Computed values

monoclinic hafnium dioxide, Co$_{\mathrm{Hf}}$, charge 0, spin 5/2, about C1 symmetry, nucleus: Co with 6 O at 1.85 to 2.14 Å, part of the defect and with the most spin by hybrid DFT (HSE06) (remark: not checked against measurements; a lower, rearranged state exists) -> ⁵⁹Co NQCC 166 MHz, asymmetry parameter of the electric-field-gradient (EFG) tensor 0.25
a-InGaZnO$_{4}$ obtained at a quenching rate of 3 K ps⁻¹, O atom (bonded to 3 In and 1 Zn; 3.11 Å from the defect) at interstitial H (charge -1; as a hydroxyl; nearest metals Zn at 2.2 Å, In at 2.6 Å, Ga at 2.6 Å, In at 2.7 Å and In at 2.8 Å) by LAK on r2SCAN geometries (remark: such values missed their lab check; a learned potential made the glass; metals trap two of the electrons, and in HSE06 such forms are almost never as stable as charge +1; includes a lasting rearrangement of the glass) -> C_Q (e²qQ/h) of ¹⁷O -2.24 MHz
SiC (carborundum) (F$\bar{4}$3m, No. 216), C primary knock-on atom (PKA), bonded to 4 Si, 184-atom cell at 0 K, kicked about 3° off [111], 68° from pointing at a bonded neighbour, on a line that passes 1.6 Å from the Si atom 3.2 Å ahead, one trajectory after a recoil of 20.6 eV by DFT (r2SCAN) (remark: not checked against measurements) -> excess energy of the relaxed damaged cell over the undamaged cell 6.45 eV
Al(CH$_{3}$) + H → Al + CH$_{4}$ (all species adsorbed on Mo(321)) by RPBE//rev-vdW-DF2 (remark: a lower path, on which other bonds change too, may exist) -> ΔE‡ from the separately adsorbed reactants 1.74 eV
ordered In$_{0.125}$Al$_{0.875}$N (Cm, No. 8), Ca$_{\mathrm{Al}}$, an ordered alloy, on the 2a site with 4 N neighbours at a mean 1.91 Å by r2SCAN with HSE06 band edges + a polaron self-interaction correction (remark: such peaks were too low in GaN; this method missed its lab check on levels) -> peak photon energy emitted if electron capture by the 0 charge state is radiative 2.73 eV
gas-phase reaction Al(CH3CH(CH3)O)(CH3)2 + Si(OCH3)(OSiH3)3 → Al(CH3CH(CH3)O)(CH3O)(CH3) + Si(CH3)(OSiH3)3, second reactant: a molecular model of a methoxy group; surface modeled: silica by PW6B95-D3(BJ)//ωB97X-D3(BJ) (remark: not checked against measurements) -> ΔH of reaction at 298 K -30.9 kJ mol⁻¹
oxygen-deficient Mg-doped rutile TiO$_{2}$ (1 Ti-site Mg and 1 O vacancy in 8 f.u.), lowest arrangement found, (110) film at 0% biaxial strain, space group Cm, the ideal rutile cell's axes a ≤ b by r2SCAN+rVV10 (remark: not checked against measurements; for one orientation of the dopants; the cell is polar, so this may be a frozen ferroelectric's response; undoped rutile TiO2 comes out much too soft; includes local shifts around the defects) -> polarization P from ionic displacements and formal charges 14.5 μC/cm2
bare, unpassivated (110) RuAl, C atom (bonded to H and 2 C, and to Ru of the surface) of intact adsorbed hexafluoroacetylacetone (enol), coverage 1.00 per nm² by RPBE ΔSCF on r2SCAN+rVV10 geometries (remark: not checked against measurements) -> core-level C 1s binding-energy shift (relative to C bonded to H and 2 C in gaseous Hhfac, after adding the adsorbate-free surface's work function) -2.75 eV